Simulation summary

We ran r2SCAN on HSE06 geometries on Cr on Ga's site in InGaZnO4 in P2/m (Ga and Zn ordered in rows, charge +1, spin 1, about Cs symmetry, nucleus: Ga with 4 O at 1.87 to 1.88 Å, 3.18 Å from the atom with the most spin) (remark: the isotropic part lacks core polarization; in a test radical the isotropic part was over 25% off the all-electron value) and found that its isotropic hyperfine parameter a(⁶⁹Ga) is 28.1 MHz and its ⁶⁹Ga anisotropic hyperfine parameter b (A∥ = a + 2b) is 1.29 MHz.
When a N vacancy (VN) in wurtzite gallium(III) nitride (charge +2, spin 1/2, about C3v symmetry, nucleus: Ga with 4 N at 1.94 to 1.95 Å, 3.25 Å from the atom with the most spin) is calculated with PBEsol on HSE06 geometries (remark: this charge is never the stable one; rough, as it's sensitive to the k-mesh; the isotropic part lacks core polarization), the isotropic hyperfine parameter a(⁶⁹Ga) is 22.8 MHz and the ⁶⁹Ga anisotropic hyperfine parameter b (A∥ = a + 2b) is 1.07 MHz.
We ran r2SCAN on HSE06 geometries on Zn replacing Ga (ZnGa) in beta-gallia (charge 0, spin 1/2, on the Ga site with 4 O at a mean 1.84 Å, about Cs symmetry, nucleus: Ga with 4 O at 1.83 to 1.87 Å, 4.43 Å from the atom with the most spin, mean of 2 alike) (remark: the isotropic part lacks core polarization; in a test radical the isotropic part was over 25% off the all-electron value) and found that its isotropic hyperfine parameter a(⁶⁹Ga) is -5.93 MHz and its ⁶⁹Ga anisotropic hyperfine parameter b (A∥ = a + 2b) is 0.73 MHz.